Relaxed structures from a DFT study of the gas-phase protolysis TaBr2I3 + HI → TaBrI4 + HBr

They can include metastable forms and fragments. Learned potentials proposed many of the starting structures.

A free molecule (2 Br, 3 I and 1 Ta atoms, singlet), relaxed in ωB97X-D3(BJ):
6
pbc="F F F"
Ta 0 0.001 0
Br 0.371 1.941 1.459
Br -0.372 -1.941 -1.456
I 1.961 0.774 -1.531
I 0.469 -1.595 2.006
I -2.427 0.821 -0.478

A free molecule (1 Br, 4 I and 1 Ta atoms, singlet), relaxed in ωB97X-D3(BJ):
6
pbc="F F F"
Ta -0.014 0.009 0.021
Br -1.298 0.872 1.931
I 1.371 -0.917 -2.036
I 1.1 2.347 -0.272
I -2.241 -0.539 -1.217
I 1.082 -1.773 1.574
